Computed values

Q: What does r2SCAN give for neutral V_S (site 2 of 4) in trigonal Hf2TaS4Se2 (P3m1) (supercell size: 36 atoms, reference: pure elements) (remark: doubtful: it includes the strain energy of another functional's geometry)?
A: The formation energy is 2.70 eV.

Task: estimate the PBEsol result for hexagonal NbMnAs (P-62m) (remark: not the ground state).
Answer: unit cell dimension a 6.437 Å, c-axis lattice parameter 3.524 Å, mass density 8.776 g/cm³, mean nearest-neighbour distance 2.485 Å and minimum atomic pair distance r_min 2.398 Å

Task: estimate the PBEsol+DMFT result for tetragonal Ti2Ag3 (I4/mmm).
Answer: maximum long-time d-shell magnetic moment in the paramagnetic phase 0.660 Bohr magnetons, largest instantaneous d-shell magnetic moment 1.792 Bohr magnetons and mass enhancement m*/m 1.615

Task: estimate the HSE06 result for tetragonal YScIn2N4 (100) (I-4m2) (slab thickness = 11.8 Å).
Answer: electron affinity (EA) 2.54 eV

Q: What does PBEsol give for orthorhombic Ag4Al3 (100) (Immm) (slab thickness = 6.1 Å)?
A: The E_vac − EF is 4.23 eV.

Q: What does r²SCAN+SOC give for the (110) surface of CdF2 (P42/mnm) (14.5 Å film)?
A: The electron affinity (EA) is 5.30 eV.
Measurements on CdF2 (fluorite, Fm-3m) find an electron affinity of 4 eV (single crystal, photoemission yield).

Q: What does PBEsol give for As_Si in hexagonal Nb4SiC2P (P-6m2) (1 in every 4 substituted)?
A: The ΔE_sub is -0.36 eV.

Q: What does r2SCAN give for tetragonal Nb5Mo4Al (101) (P4/mmm) (slab thickness = 9.5 Å)?
A: The mean nearest-neighbour distance is 2.668 Å, the distance between the top and bottom atomic planes of the slab is 8.763 Å and the minimum atomic pair distance r_min is 2.530 Å.